First-principles data

## [Zr(H3SiO4)(OH)2(H2O)3]+ in aqueous media, distorted octahedral, singlet, ligand bound by 1 O, protonated at O ×3; ligand, in any protonation state: silicate
ωB97M-V/SMD//B3LYP-D4 with no outer waters results
HOMO energy level (E_HOMO): -11.085 eV
lowest unoccupied MO energy (orbital may be spatially diffuse): 0.376 eV
solvation free energy (continuum model): -431.8 kJ mol⁻¹
magnitude of the dipole moment with the center of mass as origin: 19.29 D

## aqueous [Cu(C6H5O3)(H2O)4]⁺, octahedral, doublet, ligand bound by 1 carbonyl O and 1 phenolic O; ligand, in any protonation state: maltolate
ωB97M-V/SMD//B3LYP-D4 with no outer waters results
HOMO energy level (E_HOMO): -8.369 eV
lowest unoccupied MO energy (orbital may be spatially diffuse): -0.376 eV
solvation free energy (continuum model): -269.9 kJ mol⁻¹
magnitude of the dipole moment with the center of mass as origin: 4.07 D

## [TaOF2(OH)2(H2O)]− in water, S = 0 state in a distorted octahedral environment
ωB97M-V/SMD//B3LYP-D4 with no outer waters results
HOMO energy level (E_HOMO): -10.579 eV
lowest unoccupied MO energy (orbital may be spatially diffuse): 0.824 eV
solvation free energy (continuum model): -342.7 kJ mol⁻¹
magnitude of the dipole moment with the center of mass as origin: 9.79 D

## [Cu(C5H7O2)2(H2O)2] (solvent: water), octahedral, doublet, ligand bound by 4 carbonyl O; ligand, in any protonation state: acetylacetonate
ωB97M-V/SMD//B3LYP-D4 with no outer waters results
HOMO energy level (E_HOMO): -8.664 eV
lowest unoccupied MO energy (orbital may be spatially diffuse): 0.173 eV
solvation free energy (continuum model): -82.4 kJ mol⁻¹
electric dipole moment (μ): 0.39 D

## complex ion [Ru(NH3)4(H2O)2]⁴⁺ dissolved in water, spin-1 octahedral complex
ωB97M-V/SMD//B3LYP-D4 with no outer waters results
HOMO energy level (E_HOMO): -12.661 eV
lowest unoccupied MO energy (orbital may be spatially diffuse): -3.787 eV
solvation free energy (continuum model): -3294.8 kJ mol⁻¹
magnitude of the dipole moment with the center of mass as origin: 0.63 D

## aqueous [WO2(C2H2O3)(OH)2]²⁻, distorted octahedral, singlet, ligand bound by 1 alcohol O and 1 carboxyl O; ligand, in any protonation state: glycolate
ωB97M-V/SMD//B3LYP-D4 with no outer waters results
HOMO energy level (E_HOMO): -9.445 eV
lowest unoccupied MO energy (orbital may be spatially diffuse): 1.030 eV
solvation free energy (continuum model): -844.8 kJ mol⁻¹
magnitude of the dipole moment with the center of mass as origin: 7.37 D

## [GeCl2(H2O)] (solvent: water), singlet trigonal-pyramidal species
ωB97M-V/SMD//B3LYP-D4 with no outer waters results
HOMO energy level (E_HOMO): -9.324 eV
lowest unoccupied MO energy (orbital may be spatially diffuse): 0.698 eV
solvation free energy (continuum model): -77.6 kJ mol⁻¹
electric dipole moment (μ): 8.83 D

## [TiF(OH)2(H2O)3] (solvent: water), octahedral, S = 1/2
ωB97M-V/SMD//B3LYP-D4 with no outer waters results
HOMO energy level (E_HOMO): -7.588 eV
lowest unoccupied MO energy (orbital may be spatially diffuse): 0.562 eV
solvation free energy (continuum model): -160.9 kJ mol⁻¹
electric dipole moment (μ): 7.40 D

## [VO(C6H6O7)(OH)(H2O)] (solvent: water), distorted octahedral, singlet, ligand bound by 1 alcohol O and 2 carboxyl O, protonated at carboxyl O ×2; ligand, in any protonation state: citrate
ωB97M-V/SMD//B3LYP-D4 with no outer waters results
HOMO energy level (E_HOMO): -10.221 eV
lowest unoccupied MO energy (orbital may be spatially diffuse): -0.941 eV
solvation free energy (continuum model): -193.4 kJ mol⁻¹
electric dipole moment (μ): 15.31 D

## [RuO(C3H2O4)(H2O)3] (solvent: water), octahedral, triplet, ligand bound by 2 carboxyl O; ligand, in any protonation state: malonate
ωB97M-V/SMD//B3LYP-D4 with no outer waters results
HOMO energy level (E_HOMO): -9.246 eV
lowest unoccupied MO energy (orbital may be spatially diffuse): -0.362 eV
solvation free energy (continuum model): -260.1 kJ mol⁻¹
electric dipole moment (μ): 21.18 D

## [Ni(C3H4N2)2(OH)(H2O)3]+ in aqueous media, octahedral, triplet, ligand bound by 2 ring N, protonated at ring N ×2; ligand, in any protonation state: pyrazole
ωB97M-V/SMD//B3LYP-D4 with no outer waters results
HOMO energy level (E_HOMO): -9.557 eV
lowest unoccupied MO energy (orbital may be spatially diffuse): 0.598 eV
solvation free energy (continuum model): -251.5 kJ mol⁻¹
magnitude of the dipole moment with the center of mass as origin: 4.52 D

## [La(C2H4NO2)2(H2O)5]+ in aqueous media, capped square antiprismatic, singlet, ligand bound by 2 amine N and 2 carboxyl O; ligand, in any protonation state: glycinate
ωB97M-V/SMD//B3LYP-D4 with no outer waters results
HOMO energy level (E_HOMO): -9.898 eV
lowest unoccupied MO energy (orbital may be spatially diffuse): 0.328 eV
solvation free energy (continuum model): -596.5 kJ mol⁻¹
magnitude of the dipole moment with the center of mass as origin: 31.25 D

## [Au(C3H4N2)2]+ in aqueous media, linear, singlet, ligand bound by 2 ring N, protonated at ring N ×2; ligand, in any protonation state: pyrazole
ωB97M-V/SMD//B3LYP-D4 with no outer waters results
HOMO energy level (E_HOMO): -9.847 eV
lowest unoccupied MO energy (orbital may be spatially diffuse): 1.059 eV
solvation free energy (continuum model): -205.4 kJ mol⁻¹
magnitude of the dipole moment with the center of mass as origin: 3.02 D